Computed values

C10H10O2S2 (C2/c), +1.5% biaxial strain in the (010) plane
functional: HSE06+D3
calculated minimum vertical band gap: 4.772 eV
strain-induced change in total energy: 0.091 meV atom⁻¹
average of the two in-plane principal stresses (tension taken as positive): 0.312 GPa

Sc2SiO5 (Pnma, #62)
functional: LAK
effective mass of electrons: 1.75 m_e

Hg2Sn2AsSb3 (Amm2, #38)
functional: MS-PBEl
electronic DOS in a window of about ±0.4 eV centered on the Fermi energy: 0.244 states/eV per atom

MnAu8Cu2 (C2/m, #12), +1.5% biaxial strain in the (100) plane, other dimensions held
functional: HSEsol
electronic DOS in a window of about ±0.4 eV centered on the Fermi energy: 0.246 states/eV per atom
spin polarization around the Fermi energy: -1.91 %
highest spin magnetic moment among all atomic sites: 4.512 Bohr magnetons

MAX-phase Zr2InN
functional: CHGNet 0.3.0 (machine-learned potential)
volume per atom: 18.0 Å^3/atom

NaGaSbH (P63mc, #186)
functional: HLE16
directionally averaged hole effective mass (harmonic mean): 0.206 m_e
median optical transition energy: 3.606 eV

BeMg2Te3 (Cmc21, #36)
functional: PET-OMAD-S+D3(BJ) (machine-learned potential)
remark: without LO-TO splitting
top zone-centre optical mode: 472 cm⁻¹

Au2ZnGa3 (Pn-3m, #224)
functional: HSE12s
volume per atom: 18.8 Å^3/atom